First-principles data

| crystal | symmetry | system | method | remark | surface energy γ [J m⁻²] |
|---|---|---|---|---|---|
| Y3CuAl3Ge2 | P-62m | (10-10) surface, 6.0 Å film | r²SCAN | doubtful: it includes the strain energy of another functional's geometry | 1.2 |
| orthorhombic Co6Ga5Al (010) | Cmmm | t_film = 18.1 Å | PBEsol | - | 1.7 |
| SrPt2CuGa | I-4m2 | (100) surface, 8.3 Å film | PBEsol | - | 1.2 |
| cubic TaMo3 (110) | Fm-3m | t_film = 6.7 Å | PBEsol | - | 3.2 |